r2SCAN+rVV10 run on hydroxylated α-cristobalite SiO₂(101) (single silanols, 4.9 OH/nm²), band of the rock of CH3 bonded to C (mixed with the rock of CH2 bonded to C and N; N-C stretch of CH2 bonded to C and N; the highest in wavenumber of 7 such; one mode per cell) at the reacting site after the step O-H* + Hf(NEt2)4 → O-Hf(NEt2)3* + HNEt2, simulation cell of 1.6 nm² (remark: not checked against measurements; the product may have lower forms) finished: infrared intensity (per cell, field normal to the surface) = 2.4 km/mol